We ran r2SCAN+rVV10//rev-vdW-DF2 on the reaction 5 TiCpCl3(g) + 24 SiH2Cl2(g) → Ti5Si3(s) + 5 CpH(g) + 21 SiHCl3(g) + 11 H2(g) (remark: this method missed its lab check, putting depositions too far uphill) and found that its ΔE_el for the reaction is 5.43 eV, its thermodynamic driving force as ΔG of reaction at 200 °C, each gas at 1 bar is 1.72 eV, its thermodynamic driving force as ΔG of reaction at 300 °C, each gas at 1 bar is 1.03 eV and its thermodynamic driving force as ΔG of reaction at 400 °C, each gas at 1 bar is 0.33 eV.
We ran hybrid DFT (HSE06) on a P vacancy with added F near the interface of pseudomorphic In0.5Ga0.5As on InP(001) (2.3 Å into the InP from interface 1) (remark: one site in one model; this method missed its lab check) and found that its Fermi contact coupling of 115In at the atom carrying the most spin, charge state +1 is 2726.8 MHz.
We ran transition-state theory on r2SCAN+rVV10 on a single Ti adatom on Ta(110) under 1.5% of biaxial tension (remark: not checked against measurements; functionals disagree on its spin) and found that its rate constant k_hop(25 °C) per path, easiest direction is 2.5e+08 s⁻¹, its rate constant k_hop(100 °C) per path, easiest direction is 1.5e+09 s⁻¹, its rate constant k_hop(250 °C) per path, easiest direction is 1.2e+10 s⁻¹ and its rate constant k_hop(400 °C) per path, easiest direction is 3.9e+10 s⁻¹.
When the band of the bend of OH bonded to Ga and In (mixed with the C-C stretch of CH3 bonded to C; the higher in wavenumber of 2 such; 2 modes per cell) at the reacting site after the step O-H* + Si(OEt)4 → O-Si(OEt)3* + EtOH on a-InGaZnO4 surface at a coverage of 6.9 OH/nm² (cell covering 1.2 square nanometres) is calculated with r2SCAN+rVV10 (remark: one small patch, and a learned potential made the glass; the product may have lower forms), the assigned motion's contribution to the vibrational band is 43 %.
We ran B3LYP-D4/C-PCM on the second intermediate in the aqueous cleavage of the Si-N bond of Si(CH3)(OH)2-NHSiH3 (a cluster model of SiCN) by water (helped by NH3) (3 further explicit waters, etchant at 1 mol/L, associative path; at this point: adduct) and found that its distance between the central Si and the leaving N is 2.189 angstrom.
We ran HSE06 on r2SCAN geometries on the recoil ejection of F from the surface of initially clean MgO(100) in which O is replaced by 2 F, 0.7 per square nanometre (primary knock-on atom F, 1.86 Å deeper than the outermost atom, 5 F–Mg bonds to the slab, directed along the normal toward vacuum, 1.41 nm² cell, 0 K) (remark: not checked against measurements) and found that its frozen-geometry removal energy E_rem of neutral F is 7.20 eV.
When the ligand transfer F* + NbCl5 → Cl* + NbFCl4, which hands Cl to a top Zr atom (originally bonded to 5 F and 3 O) on fluorinated (-111) surface of monoclinic ZrO2 with 18.0 F atoms per nm² (simulation cell with a 1.33 nm² cross-section parallel to the surface) is calculated with ωB97M-V//r2SCAN+rVV10 (remark: r2SCAN+rVV10 missed its lab check on barriers; a higher saddle may lie on the way; other bonds change too; the product has a lower form; the starting site has a lower form; the surface is metastable, as it has a lower form), the overall barrier including desorption (largest rise from any state to a later one) is 1.78 eV.
When the reaction Si-H* + Zr(NMe2)4 → Si-Zr(NMe2)3* + HNMe2 (ligand exchange on a hydrogen-ended surface) on silicon (111) surface with one Si–H bond per top-layer atom (calculated in a cell of 1.15 square nanometers) is calculated with transition-state theory on rev-vdW-DF2//r2SCAN+rVV10 (remark: not checked against measurements; a lower path may exist), the log10 k for the surface reaction of the adsorbed reactant (k in s⁻¹, 100 °C) is 6.4, the log10 k for the surface reaction of the adsorbed reactant (k in s⁻¹, 200 °C) is 7.8, the log10 k for the surface reaction of the adsorbed reactant (k in s⁻¹, 300 °C) is 8.7 and the log10 k for the surface reaction of the adsorbed reactant (k in s⁻¹, 400 °C) is 9.3.